DFT results

gas-phase oxidative addition CuCp + Si2H6 → Cu(SiH3)2Cp | ωB97M-V//ωB97X-D3(BJ) (remark: this method missed its lab check on transition metals' reaction enthalpies; the bond is only partly broken in the product) | Δ$_r$G(300 °C, 1 bar) -23.3 kJ mol⁻¹ | Δ$_r$G(400 °C, 1 bar) -7.9 kJ mol⁻¹